DFT results

r2SCAN+rVV10 gives the etch step (*Si)3Si• + CHF3(g) → (*Si)3SiF + CHF2(g) (the dangling bond taking F from CHF3) on H-terminated Si(111) (one H per surface Si atom) (simulation cell of 1.15 nm²) a Si-F distance at the transition state (a bond that the reaction forms) of 2.01 Å, a F-C distance at the transition state (a bond that the reaction breaks) of 1.72 Å and a lower bound on the transition state's imaginary frequency of 676 cm-1.
r2SCAN+rVV10 gives the etch step (*O)2SiF2 + HF(g) → (*O)SiF3 + *OH (HF breaking the Si-O back bond) on amorphous SiO2 with 4.1 OH per nm² (at a site where one Si atom starts bonded to F at 1.58, F at 1.58, O at 1.59, O at 1.61 Å, 1.45 nm² cell) (remark: one patch of a glass that a learned potential made; one site of one small amorphous model; the surface is metastable, as it has a lower form) a Si-F distance at the transition state (a bond that the reaction forms) of 2.00 Å, a O-H distance at the transition state (a bond that the reaction forms) of 1.12 Å, a F-H distance at the transition state (a bond that the reaction breaks) of 1.26 Å, a Si-O distance at the transition state (a bond that the reaction breaks) of 1.72 Å and a lower bound on the transition state's imaginary frequency of 627 cm-1.
r2SCAN+rVV10 gives the etch step (*N)2(*NH)SiF + HF(g) → (*N)2SiF2···*NH2 (HF adding across the Si-N back bond (to *NH)) on β-Si3N4(0001) with 6.0 F and 6.0 NH per nm² (1.50 nm² cell) a Si-F distance at the transition state (a bond that the reaction forms) of 2.13 Å, a N-H distance at the transition state (a bond that the reaction forms) of 1.16 Å, a F-H distance at the transition state (a bond that the reaction breaks) of 1.25 Å and a lower bound on the transition state's imaginary frequency of 507 cm-1.